[HSE06 hybrid DFT] C-type Y2O3, defect pair of an Y vacancy defect and an O vacancy defect (Vac_Y–Vac_O), charge 0, spin 1/2, on the Y site with 6 O at a mean 2.28 Å, about C1 symmetry, nucleus: O with 3 Y at 2.18 to 2.21 Å, 3.18 Å from the atom with the most spin (remark: this charge is never the stable one): isotropic hyperfine interaction with the oxygen-17 nucleus = -4.50 MHz, ¹⁷O anisotropic hfi parameter (A∥ − a)/2 = -4.30 MHz, ¹⁷O quadrupole coupling constant = -0.76 MHz, asymmetry parameter η = 0.40, net unpaired spin inside the atomic Voronoi polyhedron = 0.024 electrons, s contribution to the site's PAW-sphere spin magnetisation = 0.001 electrons
[PBEsol on HSE06 geometries] alpha-Al2O3, defect pair of Ga on the Al site and Ga on the Al site (Ga_Al–Ga_Al), charge -1, spin 1/2, about C1 symmetry, nucleus: O with 3 Al at 1.81 to 1.93 Å, 2.27 Å from the atom with the most spin (remark: this charge is never the stable one): isotropic hyperfine interaction with the oxygen-17 nucleus = -57.5 MHz, ¹⁷O anisotropic hfi parameter (A∥ − a)/2 = -5.36 MHz, ¹⁷O quadrupole coupling constant = 2.11 MHz, net unpaired spin inside the atomic Voronoi polyhedron = 0.042 electrons
[DD-PBE0 on HSE06 geometries] MgO in Fm-3m, Sc on Mg's site next to a vacancy of Mg, charge 0, spin 1/2, about Cs symmetry, nucleus: O with 5 Mg at 2.00 to 2.06 Å, 3.06 Å from the atom with the most spin (remark: HSE06, which gave the structure, may spread the hole too far): isotropic hyperfine interaction with the oxygen-17 nucleus = -3.50 MHz, ¹⁷O anisotropic hfi parameter (A∥ − a)/2 = -4.25 MHz, ¹⁷O quadrupole coupling constant = 1.15 MHz, net unpaired spin inside the atomic Voronoi polyhedron = 0.023 electrons
[r²SCAN on HSE06 geometries] m-ZrO2, Ni on the Zr site (Ni_Zr), charge +1, spin 1/2, about C1 symmetry, nucleus: O with 1 Ni at 1.87 Å and 3 Zr at 2.19 to 2.32 Å, 3.8 Å from the atom with the most spin (remark: a lower, rearranged state exists; in a test radical the isotropic part was over 25% off the all-electron value): isotropic hyperfine interaction with the oxygen-17 nucleus = 5.67 MHz, ¹⁷O anisotropic hfi parameter (A∥ − a)/2 = 2.94 MHz
[r²SCAN on HSE06 geometries] ordered Hf0.5Zr0.5O2 in Pc, no. 7, Y on the Hf site (Y_Hf), polar orthorhombic phase, Hf and Zr in alternate (001) planes, charge +1, spin 1, about C1 symmetry, nucleus: O with 2 Hf at 2.14 to 2.20 Å, 1 Zr at 2.32 Å and 1 O at 2.36 Å, with the most spin (remark: a lower, rearranged state exists; the defect's images may have set the spin's place; in a test radical the isotropic part was over 25% off the all-electron value): isotropic hyperfine interaction with the oxygen-17 nucleus = -40.6 MHz, ¹⁷O anisotropic hfi parameter (A∥ − a)/2 = -43.7 MHz
[HSE06 hybrid DFT] β-Ga2O3 in C2/m, Ir on Ga's site, charge +2, spin 1, on the Ga site with 6 O at a mean 2.00 Å, about Cs symmetry, nucleus: O with 1 Ir at 1.91 Å and 2 Ga at 1.92 Å, 1.91 Å from the atom with the most spin: isotropic hyperfine interaction with the oxygen-17 nucleus = -9.86 MHz, ¹⁷O anisotropic hfi parameter (A∥ − a)/2 = -11.9 MHz, ¹⁷O quadrupole coupling constant = 5.25 MHz, asymmetry parameter η = 0.75, net unpaired spin inside the atomic Voronoi polyhedron = 0.199 electrons, s contribution to the site's PAW-sphere spin magnetisation = 0.004 electrons
[DD-PBE0 on HSE06 geometries] monoclinic HfO2 in P2_1/c, no. 14, defect pair of W on the Hf site and La on the Hf site (W_Hf–La_Hf), charge +2, spin 1/2, about C1 symmetry, nucleus: O with 2 Hf at 2.04 to 2.08 Å, 1 O at 2.09 Å and 1 La at 2.36 Å, 2.09 Å from the atom with the most spin: isotropic hyperfine interaction with the oxygen-17 nucleus = -56.2 MHz, ¹⁷O anisotropic hfi parameter (A∥ − a)/2 = -73.5 MHz, ¹⁷O quadrupole coupling constant = -7.03 MHz, net unpaired spin inside the atomic Voronoi polyhedron = 0.440 electrons
[DD-PBE0 on HSE06 geometries] rutile GeO2 in P4_2/mnm, no. 136, Co on the Ge site (Co_Ge), charge -2, spin 3/2, about D2h symmetry, nucleus: O with 3 Ge at 1.87 to 1.90 Å, 4.46 Å from the atom with the most spin, mean of 8 alike: isotropic hyperfine interaction with the oxygen-17 nucleus = -0.54 MHz, ¹⁷O anisotropic hfi parameter (A∥ − a)/2 = -0.21 MHz, ¹⁷O quadrupole coupling constant = 8.07 MHz, net unpaired spin inside the atomic Voronoi polyhedron = 0.002 electrons